Calculated properties

AgZrO5As (C2/c) by r2SCAN shifted to the HSE06 gap => refractive index at long wavelengths 1.90, electronic permittivity 3.60, refractive index at 589 nm 1.93, birefringence at long wavelengths 0.121, birefringence at 589 nm 0.134, Abbe number 35
C5H4O2S3 (P2_1/c) by r2SCAN+rVV10 shifted to the HSE06 gap => refractive index at long wavelengths 2.02, electronic permittivity 4.08, refractive index at 589 nm 2.21, birefringence at long wavelengths 0.108, birefringence at 589 nm 0.252, onset of direct absorption at 1 per μm 2.57 eV
C13H10CuN2O4 (P21) by r2SCAN+rVV10 shifted to the HSE06 gap => refractive index at long wavelengths 1.71, electronic permittivity 2.93, refractive index at 589 nm 1.74, birefringence at long wavelengths 0.242, birefringence at 589 nm 0.255, Abbe number 37
MgCr2O7 (P21) by r2SCAN shifted to the HSE06 gap => refractive index at long wavelengths 2.04, electronic permittivity 4.18, refractive index at 589 nm 2.14, birefringence at long wavelengths 0.051, birefringence at 589 nm 0.046, Abbe number 14
NASICON-type CaHf4P6O24 by r2SCAN shifted to the HSE06 gap => refractive index at long wavelengths 1.64, electronic permittivity 2.69, refractive index at 589 nm 1.65, birefringence at long wavelengths 0.009, birefringence at 589 nm 0.009, Abbe number 60
CoCuS2 (P2_1/m) by r2SCAN shifted to the HSE06 gap => refractive index at long wavelengths 3.32, electronic permittivity 11.0, refractive index at 589 nm 4.55, birefringence at long wavelengths 0.074, birefringence at 589 nm 0.506, onset of direct absorption at 1 per μm 2.06 eV
MoK3O4 (Pmn2_1) by r2SCAN+U shifted to the HSE06 gap => refractive index at long wavelengths 1.72, electronic permittivity 2.96, refractive index at 589 nm 1.80, birefringence at long wavelengths 0.022, birefringence at 589 nm 0.020, onset of direct absorption at 1 per μm 2.20 eV
Pa2Ba3O5N2 (I4/mmm) by r2SCAN shifted to the HSE06 gap => refractive index at long wavelengths 2.15, electronic permittivity 4.61, refractive index at 589 nm 2.22, birefringence at long wavelengths 0.197, birefringence at 589 nm 0.221, Abbe number 21
cubic tricesium antimonide (Fm-3m) by r2SCAN+rVV10 shifted to the HSE06 gap => refractive index at long wavelengths 2.62, electronic permittivity 6.89, refractive index at 589 nm 3.68, onset of direct absorption at 1 per μm 1.77 eV, theoretical onset above band gap 0.27 eV, onset of direct absorption at 10 per μm 2.09 eV; vs experimental value: Cs3Sb (phase not stated): refractive index = 2.96 (at 532 nm)
SnZnF4 (C2/c) by r2SCAN shifted to the HSE06 gap => refractive index at long wavelengths 1.63, electronic permittivity 2.65, refractive index at 589 nm 1.66, birefringence at long wavelengths 0.047, birefringence at 589 nm 0.044, Abbe number 27
CuRb2BrCl3 (Aea2) by r2SCAN+rVV10 shifted to the HSE06 gap => refractive index at long wavelengths 1.83, electronic permittivity 3.35, refractive index at 589 nm 1.97, birefringence at long wavelengths 0.049, birefringence at 589 nm 0.153, onset of direct absorption at 1 per μm 2.80 eV
CuMo2O7 (P2/c) by r2SCAN shifted to the HSE06 gap => refractive index at long wavelengths 2.00, electronic permittivity 3.99, refractive index at 589 nm 2.05, birefringence at long wavelengths 0.198, birefringence at 589 nm 0.228, Abbe number 24
SrFe3O13P3 (P2_1/m) by r2SCAN+U shifted to the HSE06 gap => refractive index at long wavelengths 1.81, electronic permittivity 3.28, refractive index at 589 nm 1.87, birefringence at long wavelengths 0.035, birefringence at 589 nm 0.046, Abbe number 19
VCaSeO6 (P-31c) by r2SCAN shifted to the HSE06 gap => refractive index at long wavelengths 2.04, electronic permittivity 4.17, refractive index at 589 nm 2.13, birefringence at long wavelengths 0.227, birefringence at 589 nm 0.301, Abbe number 11
Cs2Cu3F8 (C2/m) by r2SCAN shifted to the HSE06 gap => refractive index at long wavelengths 1.48, electronic permittivity 2.19, refractive index at 589 nm 1.49, birefringence at long wavelengths 0.052, birefringence at 589 nm 0.057, Abbe number 62
Gd4OsBr4 (C2/c) by r2SCAN+rVV10 shifted to the HSE06 gap => refractive index at long wavelengths 3.03, electronic permittivity 9.21, refractive index at 589 nm 3.10, birefringence at long wavelengths 0.240, birefringence at 589 nm 0.239, onset of direct absorption at 1 per μm 1.00 eV